{"formula": "Si-Si bond cleavage in SiH2(OH)-SiF3 (a cluster model of silicon) by HF2⁻ in aqueous solution", "case": "3 further explicit waters, etchant at 1 mol/L, associative path", "xc": "PBE0-D3(BJ)/SMD//B3LYP-D4", "remark": "this method missed its lab check; the change with temperature is unreliable", "log10 of the Eyring rate per bond in s⁻¹ (80 °C, 1 mol/L of etchant)": 6.3}